Simulation summary

Cu2GeSe3 (Cm), Co substituting for Ge, 1 in 5 / PBEsol+DMFT / maximum long-time d-shell magnetic moment in the paramagnetic phase: 1.513 μB / largest unscreened (instantaneous) d-shell local moment: 1.896 μB
Fe4Co2PtNi (P4/mmm) / PBEsol+DMFT / maximum long-time d-shell magnetic moment in the paramagnetic phase: 1.984 μB / largest unscreened (instantaneous) d-shell local moment: 2.471 μB
Sr2CuO3 (Immm), Na substituting for Sr, 1 in 10 / PBEsol+DMFT / maximum long-time d-shell magnetic moment in the paramagnetic phase: 0.228 μB / largest unscreened (instantaneous) d-shell local moment: 0.825 μB
Zr2CoNi3Si4 (P-4m2) / PBEsol+DMFT / maximum long-time d-shell magnetic moment in the paramagnetic phase: 0.317 μB / largest unscreened (instantaneous) d-shell local moment: 1.390 μB
TaV4Ni (Cmmm) / PBEsol+DMFT / maximum long-time d-shell magnetic moment in the paramagnetic phase: 0.247 μB / largest unscreened (instantaneous) d-shell local moment: 1.922 μB / m*/m_band: 1.285
MoVS2Se2 (P-6m2) / PBEsol+DMFT / maximum long-time d-shell magnetic moment in the paramagnetic phase: 0.539 μB / largest unscreened (instantaneous) d-shell local moment: 1.829 μB
Ir2CoGe4 (C2/m), (001) facet, t_film = 11.1 Å / PBEsol+DMFT / maximum long-time d-shell magnetic moment in the paramagnetic phase: 0.094 μB / largest unscreened (instantaneous) d-shell local moment: 1.347 μB / m*/m_band: 1.066
Ta2CrPd9 (P4/mmm) / PBEsol+DMFT / maximum long-time d-shell magnetic moment in the paramagnetic phase: 4.480 μB / largest unscreened (instantaneous) d-shell local moment: 4.543 μB
MnAl (P4/mmm), Sc_Mn center, 1 out of 16 / PBEsol+DMFT / maximum long-time d-shell magnetic moment in the paramagnetic phase: 2.538 μB / largest unscreened (instantaneous) d-shell local moment: 2.930 μB
HfNi4P2 (P42/mnm) / PBEsol+DMFT / maximum long-time d-shell magnetic moment in the paramagnetic phase: 0.077 μB / largest unscreened (instantaneous) d-shell local moment: 0.993 μB / m*/m_band: 1.282
Nb3W3PtAl (R3) / PBEsol+DMFT / maximum long-time d-shell magnetic moment in the paramagnetic phase: 0.142 μB / largest unscreened (instantaneous) d-shell local moment: 1.722 μB / m*/m_band: 1.057
YNbSn (P4/nmm) / PBEsol+DMFT / maximum long-time d-shell magnetic moment in the paramagnetic phase: 0.123 μB / largest unscreened (instantaneous) d-shell local moment: 1.752 μB / m*/m_band: 1.050
CaNi2O5 (Pmmn), (100) facet, t_film = 5.4 Å / PBEsol+DMFT / maximum long-time d-shell magnetic moment in the paramagnetic phase: 1.074 μB / largest unscreened (instantaneous) d-shell local moment: 1.395 μB
Ti3W (Cmcm), (001) facet, t_film = 4.4 Å / PBEsol+DMFT / maximum long-time d-shell magnetic moment in the paramagnetic phase: 0.237 μB / largest unscreened (instantaneous) d-shell local moment: 1.671 μB / m*/m_band: 1.205
ScCoGe, film with its surfaces parallel to the (10-10) planes, slab thickness of about 11 Å, indexed in the ordered cell, Sc atoms nearest the surface replaced with Hf / PBEsol+DMFT / maximum long-time d-shell magnetic moment in the paramagnetic phase: 0.328 μB / largest unscreened (instantaneous) d-shell local moment: 1.475 μB / m*/m_band: 1.337
V2CrS6 (P-1) / PBEsol+DMFT / maximum long-time d-shell magnetic moment in the paramagnetic phase: 2.142 μB / largest unscreened (instantaneous) d-shell local moment: 2.689 μB
Na2MnSnBr6 (R3) / PBEsol+DMFT / maximum long-time d-shell magnetic moment in the paramagnetic phase: 4.868 μB / largest unscreened (instantaneous) d-shell local moment: 4.881 μB
RhPt (P4/nmm) / PBEsol+DMFT / maximum long-time d-shell magnetic moment in the paramagnetic phase: 0.177 μB / largest unscreened (instantaneous) d-shell local moment: 1.305 μB / m*/m_band: 1.161
Sc4RhAg3 (P4/mmm) / PBEsol+DMFT / maximum long-time d-shell magnetic moment in the paramagnetic phase: 0.064 μB / largest unscreened (instantaneous) d-shell local moment: 1.181 μB / m*/m_band: 1.019
LaMn6Sn4Ge2 (P6/mmm) / PBEsol+DMFT / maximum long-time d-shell magnetic moment in the paramagnetic phase: 2.314 μB / largest unscreened (instantaneous) d-shell local moment: 2.863 μB
Fe2Pt2PdNi2 (C2/m), (001) facet, t_film = 11.7 Å / PBEsol+DMFT / maximum long-time d-shell magnetic moment in the paramagnetic phase: 3.007 μB / largest unscreened (instantaneous) d-shell local moment: 3.108 μB
FePt2Au3 (Cm) / PBEsol+DMFT / maximum long-time d-shell magnetic moment in the paramagnetic phase: 2.808 μB / largest unscreened (instantaneous) d-shell local moment: 2.917 μB
Ir2Co (C2/m), (100) facet, t_film = 4.7 Å / PBEsol+DMFT / maximum long-time d-shell magnetic moment in the paramagnetic phase: 0.725 μB / largest unscreened (instantaneous) d-shell local moment: 1.634 μB / m*/m_band: 1.557
Mg4Rh3Ni (R-3m), neutral Rh-on-Ni antisite, 32-atom cell / PBEsol+DMFT / maximum long-time d-shell magnetic moment in the paramagnetic phase: 0.133 μB / largest unscreened (instantaneous) d-shell local moment: 0.982 μB
Ir2Cu2S3O3 (Cm) / PBEsol+DMFT / maximum long-time d-shell magnetic moment in the paramagnetic phase: 0.006 μB / largest unscreened (instantaneous) d-shell local moment: 0.310 μB
W3Mo (Fm-3m) / PBEsol+DMFT / maximum long-time d-shell magnetic moment in the paramagnetic phase: 0.066 μB / largest unscreened (instantaneous) d-shell local moment: 1.712 μB
TaRuO4 (I41md), (110) facet, t_film = 4.8 Å / PBEsol+DMFT / maximum long-time d-shell magnetic moment in the paramagnetic phase: 0.850 μB / largest unscreened (instantaneous) d-shell local moment: 1.437 μB
HfNb2Zr3GeSi2 (Amm2) / PBEsol+DMFT / maximum long-time d-shell magnetic moment in the paramagnetic phase: 0.069 μB / largest unscreened (instantaneous) d-shell local moment: 1.721 μB / m*/m_band: 1.046
MnN (I4/mmm) / PBEsol+DMFT / maximum long-time d-shell magnetic moment in the paramagnetic phase: 3.287 μB / largest unscreened (instantaneous) d-shell local moment: 3.539 μB
YCo2P2 (P4/nmm), (100) surface, 7.7 Å film / PBEsol+DMFT / maximum long-time d-shell magnetic moment in the paramagnetic phase: 0.267 μB / largest unscreened (instantaneous) d-shell local moment: 1.406 μB / m*/m_band: 1.364
CoNiW2P4 (P-3m1), (10-10) facet, t_film = 8.6 Å / PBEsol+DMFT / maximum long-time d-shell magnetic moment in the paramagnetic phase: 0.142 μB / largest unscreened (instantaneous) d-shell local moment: 1.356 μB / m*/m_band: 1.113
MnBiNbO5 (P1), Pb_Bi center, 1 out of 4 / PBEsol+DMFT / maximum long-time d-shell magnetic moment in the paramagnetic phase: 4.830 μB / largest unscreened (instantaneous) d-shell local moment: 4.848 μB